Calculations on YHf2Au7 (1 1 0) (No. 123) with the study of adsorption in HSE06+D4 (starting from r²SCAN's structures) yield an adsorption energy of O by HSE06+D4 of -0.77 eV.

With the study of adsorption in HSE06+D4 (starting from r²SCAN's structures), we obtain for the (001) surface of SrCu2O4 (I41/a) (slab: large) an adsorption energy of O by HSE06+D4 of 2.72 eV.

With the study of adsorption in HSE06+D4 (starting from r²SCAN's structures), we obtain for TaAg6Al2 (0 0 1) (No. 139) an adsorption energy of O by HSE06+D4 of 1.34 eV.

Calculations on Mo5InB5 (0 1 0) (No. 65) with the study of adsorption in HSE06+D4 (starting from r²SCAN's structures) yield an adsorption energy of O by HSE06+D4 of 1.13 eV.

Calculations on Cu7Au5 (0 0 1) (No. 12) with the study of adsorption in HSE06+D4 (starting from r²SCAN's structures) yield an adsorption energy of O by HSE06+D4 of 1.88 eV, an adsorption energy of OH by HSE06+D4 of 0.52 eV and an adsorption energy of O less that of OH by HSE06+D4 of 1.36 eV.

Calculations on Sc2Ta3Hg2C4 (0001) (No. 166) with the study of adsorption in HSE06+D4 (starting from r²SCAN's structures) yield an adsorption energy of O by HSE06+D4 of 1.68 eV.

With the study of adsorption in HSE06+D4 (starting from r²SCAN+rVV10's structures), we obtain for Ga2SbAs (1 0 0) (No. 33) an adsorption energy of O by HSE06+D4 of 1.07 eV, an adsorption energy of S by HSE06+D4 of -0.26 eV and an adsorption energy of O less that of S by HSE06+D4 of 1.33 eV.

With the study of adsorption in HSE06+D4 (starting from r²SCAN+rVV10's structures), we obtain for the (010) surface of Cd2SnGeN4 (Pmn21) an adsorption energy of O by HSE06+D4 of 2.27 eV, an adsorption energy of S by HSE06+D4 of -0.35 eV and an adsorption energy of O less that of S by HSE06+D4 of 2.62 eV.

Calculations on CuFe2O4 (0 0 1) (No. 91) with the study of adsorption in HSE06+D4 (starting from r²SCAN's structures) yield an adsorption energy of O by HSE06+D4 of 2.75 eV, an adsorption energy of OH by HSE06+D4 of 0.57 eV and an adsorption energy of O less that of OH by HSE06+D4 of 2.17 eV.